Calculated properties

crystal & case & theory & remark & ΔE$_{rem}$ (minimum over sites found, any ligands supplied by the surface) [eV] \\
\hline
initially bare TiN(100), after adsorbing 11.2 Cl per nm² & removal of one surface atom as TiCl4(g), 0.71 nm² cell & r²SCAN+rVV10 & not checked against measurements; a rebuilt layer, which a real surface needn't reach; an upper bound & 1.58 \\